Calculated properties

Task: estimate the r2SCAN meta-GGA result for the (111) surface plane of tetragonal BeZnGa4SnGeP8 (P-421m) (remark: may be polar).
Answer: surface energy 1.1 J/m²